Computed values

Within scalar-relativistic r²SCAN, an isolated pair of neutral V and Au atoms (lowest electronic state found, relative to the separate atoms) (remark: not checked against measurements; r2SCAN's free V atom has a configuration that isn't the lowest in CCSD(T)) is found to have an interaction energy (1 Å apart) of 155.4 eV, an interaction energy (1.1 Å apart) of 96.95 eV, an interaction energy (1.2 Å apart) of 61.05 eV, an interaction energy (1.3 Å apart) of 38.60 eV, an interaction energy (1.4 Å apart) of 24.27 eV and an interaction energy (1.5 Å apart) of 14.91 eV.